Simulation summary

zirconium carbosulfide MAX phase by r²SCAN → ωp,mid/ωp,max (principal values) 1, solar-weighted absorptance of a planar surface 47 %, daylight transmittance at a film thickness of 10 nm 40 %, −ε′/ε″ (633 nm) 0.00, reflectance at 633 nm 48 %, reflectance difference between polarizations at 633 nm 15 points